When orthorhombic Bi5Nb3O15 (Pnc2) is calculated with HSE06+D3, the volume is 13.8 Å³/atom.